DFT results

crystal	space group	method	lightness (L*)	CIE a*	b* coordinate in CIELAB colour space	C*ab
tetragonal SnPdNiLaAs	P4/nmm, no. 129	r²SCAN	75	2	3	4